First-principles data

clean (100) surface of TiN, reaction [CH3O]* + Ru(EtCp)2 → EtCp* + [CH3O]Ru(EtCp) (Ru(EtCp)2 = bis(ethylcyclopentadienyl)ruthenium) at a full inhibitor layer of trimethoxy(propyl)silane (bound by Si(nPr)(OMe)3 → SiC5H13O2* + CH3O*; 1.7 per nm²), less one molecule per cell,, slab cell with a surface area of 1.78 nm² by r²SCAN+rVV10 (remark: an unconfirmed saddle; its electronic state is in doubt) => transition-state Bader charge of the reacting Ti atom 1.85 e, transition-state Bader charge of the reacting O atom -1.18 e, transition-state Bader charge of the reacting Ru atom 0.68 e
amorphous TiO2 with 4.1 OH per nm², carrying the product of O-H* + MoOF4 → O-MoOF3* + HF, reaction MoOF3* + H2 → MoHOF2* + HF, 1.46 nm² cell by r²SCAN+rVV10 (remark: one patch of a glass that a learned potential made) => transition-state Bader charge of the reacting Ti atom 2.36 e, transition-state Bader charge of the reacting Mo atom 2.76 e, transition-state Bader charge of the reacting F atom -0.72 e